First-principles data

According to HSE06-D3(BJ)//r2SCAN+rVV10, the ligand transfer O* + NbF5 → O-NbF4* + F*, which hands F to a top Si atom (originally bonded to 4 O) on amorphous SiO2 (1.4 free OH per nm²) (1.45 nm² surface cell) (remark: not checked against measurements; a lower path may exist; one patch of a glass that a learned potential made; the site is in a strained three-membered ring; the surface is metastable, as it has a lower form) has an activation energy from the adsorbed state of 1.15 eV, an E_TS relative to the separated reactants of 0.12 eV, a reverse activation energy of 1.63 eV and an effective activation energy E_a,eff (largest uphill climb from any state to a later one) of 1.15 eV.
According to rev-vdW-DF2//r2SCAN+rVV10, TiF4 on bare TiO2 anatase (101) (molecular adsorption, coverage 0.86 nm⁻²) (remark: not checked against measurements) has a ΔE_ads (negative means binding) of -1.14 eV.
According to r2SCAN+rVV10//rev-vdW-DF2, the reaction NHN* → N2* + H* on Ir(111) (remark: not checked against measurements) has an energy change of the surface reaction, each species adsorbed on its own of -1.08 eV.
At the PBE0-D3(BJ)//ωB97X-D3(BJ) level, the gas-phase dissociative ionization e⁻ + MoCpF2 → MoCpF⁺ + F + 2 e⁻ (remark: not checked against measurements; a ground state's spin is unsure) shows a 0 K thermochemical limit for the reaction of 11.32 eV.
According to TASK on r2SCAN geometries, Ga-substituted 3C-SiC (F-43m) at a doping level of 1.8×10²¹ atoms/cm³ (3.7% of C lattice positions) (periodic neutral impurities, r2SCAN lattice of the undoped host, spin-orbit coupling neglected) (remark: not checked against measurements) has a band velocity relative to the undoped band's (corrected for the array's band folding, valence band, at the level that one hole per dopant would reach) of 0.79, a surviving spectral weight of the unfolded band (VB, at the energy for 1 hole/dopant) of 66 %, a share of the band on Ga (valence band, at the level that one hole per dopant would reach) of 2.3 % and a share of the band on the replaced atom before doping (valence band, at the level that one hole per dopant would reach) of 2.7 %.
At the r²SCAN level, an Cu atom dissolved interstitially in amorphous TiO2 (total charge +1, sample mean over the set of cells) (remark: a learned potential made the glass) shows a Bader net charge q_B of Cu at the initial site of the migration path of 0.87 e, a total spin magnetic moment at the initial NEB endpoint of 0 Bohr magnetons, a shortest interatomic distance to Cu in the initial state of migration of 1.90 Å and a glass strain energy at the initial minimum of the migration path of 0.52 eV.
According to r²SCAN, gallium-site tungsten in gallium nitride (lowest formation energy configuration for each q) (remark: not checked against measurements) has a relaxation volume (charge state +3, electron reservoir at the VBM) of 9.1 Å3, a relaxation volume (charge state +3, electron reservoir at the CBM) of 26.2 Å3, a rate of change of the formation energy with equibiaxial tensile strain in (001), charge +3, Fermi level at the top of the valence band of -284 meV/% and a strain coefficient of the formation energy for uniaxial stress along [100], tension positive, charge state q = +3, E_F = VBM of -96 meV/%.
According to r2SCAN-D4/SMD//B3LYP-D4 with no outer waters, the aqueous conversion of [Co(C2H3N4)(H2O)5]⁺ (octahedral, quartet, ligand bound by 1 ring N) to [Co(C2H4N4)(OH)(H2O)4]⁺ (octahedral, quartet, ligand bound by 1 ring N, protonated at ring N) (balanced by liquid water; ligand, in any protonation state: 3-amino-1,2,4-triazole) (remark: not checked against measurements) has a standard ΔG at 25 °C of 0.4 kJ mol⁻¹.
According to scalar-relativistic r2SCAN, an isolated pair of neutral Ta and Ir atoms (lowest electronic state found, the interaction energy over the bare nuclei's repulsion) (remark: not checked against measurements; lacks spin-orbit coupling, which matters here) has a screening function Φ(R = 1.8 Å) of -6.51e-05 and a screening function Φ(R = 2 Å) of -0.000141.
At the HISS level, F on O's site in amorphous In-Ga-Zn oxide (In:Ga:Zn = 1:3:2) (at an O site originally bonded to Ga at 1.86 Å, Ga at 1.89 Å, In at 2.19 Å, Fermi level at the conduction band minimum, against ½F2 and ½O2) (remark: a learned potential made the glass; not checked against measurements; one site in one model; includes a lasting rearrangement of the glass) shows a formation energy in charge state -1 of 0.00 eV.
At the r²SCAN level, diffusion of the Si vacancy along the coincidence interface of tetragonal MoSi2(110) with bcc Ta(110) (near-coincidence match 3:7, rotated through 24.7°, Ta layer strained in plane by 1.4% and -3.1%) (remark: this method missed its lab check; an idealized interface) shows a migration barrier E_m, [-111] direction of 0.76 eV, an activation energy for in-plane migration normal to [-111] of 0.76 eV, a lowest activation energy for migration along the boundary minus that in the bulk of 0.18 eV and a migration barrier in the easiest direction minus the bulk's, plus the segregation energy of -0.53 eV.
According to r2SCAN molecular dynamics, the recoil ejection of F from the surface of Cl-capped Si(111) (one Cl per first-layer Si) functionalized with 5.2 F per nm² by displacement of Cl (individual trajectory of fluorine recoiling perpendicularly outward from 0.45 Å below the slab's highest atom, initial kinetic energy 6.719 eV, 1 F–Si bond to the surface, 0 K, 1.15 nm² cell) has a normal component of the F kinetic energy after 6.86 fs of 4.95 eV, a normal component of the F kinetic energy after 15.32 fs of 2.98 eV, a normal component of the F kinetic energy after 24.36 fs of 1.79 eV, a normal component of the F kinetic energy after 38.51 fs of 1.06 eV and a normal component of the F kinetic energy after 56.6 fs of 0.70 eV.
At the r2SCAN-D4//ωB97X-D3(BJ) level, the gas-phase dissociation PH2(CF3) → PH2 + CF3 (remark: not checked against measurements) shows a dissociation energy at 0 K of 2.81 eV.
According to r2SCAN+rVV10//rev-vdW-DF2, the reaction Rh(MeCp)(chd)* → Rh(cyclo[CH2CHCHCHCHCH])(MeCp)* + H* on Rh(211) (chd: 1,3-cyclohexadiene) (remark: the same calculation in rev-vdW-DF2 missed its lab check; DFT didn't follow the whole path; the slab's lower magnetic state isn't used) has an activation energy from the adsorbed reactant of 0.11 eV and a transition-state level on the energy profile, with the gas-phase reactant as zero of -3.59 eV.
At the RPBE//PBE0-D3(BJ) level, the gas-phase reaction Al(CH3CH(CH2)CH3)2(MeCp) → AlH(CH3CH(CH2)CH3)(MeCp) + CH3C(CH2)CH3 (remark: the same calculation in ωB97M-V missed its lab check) shows a heat of reaction, ΔH, at 298 K of 47.9 kJ mol⁻¹.
According to RPBE//rev-vdW-DF2, the reaction Ti(CH3C(CH3)O)* → Ti* + CH3C(CH3)O* on Al-terminated γ-TiAl(110) (remark: may include the slab's own magnetism) has an activation energy from the adsorbed reactant of 1.63 eV.